{"compound": "α-quartz SiO2(0001) with 9.7 geminal silanols per nm²", "system": "band of the Si-O stretch of OH bonded to Si (the lower in wavenumber of 2 such; one mode per cell) at the reacting site after the step O-H* + SiMe3(NMe2) → O-SiMe3* + HNMe2, 1.4 nm² cell", "method": "GGA-PBEsol", "remark": "the product may have lower forms", "mean length of the stretching bonds [Å]": 1.623}